Simulation summary

Q: What does r2SCAN meta-GGA give for trigonal GeC (#156) (-4.5% equibiaxial strain in (0001))?
A: The lowest q = 0 optical phonon frequency ν_opt (minus sign if imaginary) is 106.0 cm⁻¹.